Computed values

## Ag2AuMg3 (P4/mmm)
HSE06 results
remark: doubtful: it includes the strain energy of another functional's geometry
E_form: -0.36 eV atom⁻¹

## Pb7SSe5Te (R3m), [0001] axis strained by +3%, remaining dimensions unchanged
PBEsol results
calculated electronic band gap: 0.16 eV

## MnCr6Al6 (Immm), on the lattice of MnCr6Ga6
LDA results
remark: doubtful
electron spin polarization in an energy window around E_F: 7.08 %

## ReLaRb2N4 (I-4), at a pressure of 1 GPa
SevenNet-l3i5 (machine-learned potential) results
remark: doubtful: it relaxed to a cell whose proportions differ from the given one's by over 8%
mean atomic volume: 20.8 Å3/atom

## ordered Sn0.5Si0.5O2 (R3m)
PBEsol results
remark: doubtful: the cells may differ in a second way, such as a distortion that only some of them made, so their differences needn't come from the stated change
mean atomic volume: 18.4 Å3/atom

## GaCdCuS3 (Cm)
SevenNet-0 (machine-learned potential) results
mean atomic volume: 21.3 Å3/atom

## AlGa2N3 (C222)
PET-OMAD-S (machine-learned potential) results
relative energy vs. C2221 ordering: 0.463 meV/atom

## NiAg8 (I4/mmm), same cell size and shape as Pt8Ni
PBEsol results
density of states within about 0.2 eV of the Fermi energy: 0.308 states/eV per atom

## CoMn (R-3m)
RPA@PBEsol results
remark: not the ground state; doubtful: it includes the strain energy of another functional's geometry
relative energy E_rel vs. the CsCl-type polymorph: 188.0 meV/atom

## B5NPSb3 (Cm)
HSE06 results
density of states within about 0.2 eV of the Fermi energy: 0.016 states/eV per atom

## In3GaP4 (I-42m)
HSE06 results
mean atomic volume: 24.2 Å3/atom

## Sc3CoGa3Ge2 (P-62m)
MACE-MPA-0 (machine-learned potential) results
mean atomic volume: 17.0 Å3/atom

## ZnAu6Nb (P4/mmm)
LDA results
mean atomic volume: 16.5 Å3/atom

## CrOCl, sheet
LAK results
net spin moment: 1.00 μB/atom

## Co7Mo6 (R-3m)
PBEsol results
E_form: -0.07 eV atom⁻¹

## AuCrSc2C (Cmmm), up-up-down magnetic order
LDA results
remark: doubtful
net spin moment: 0.10 μB/atom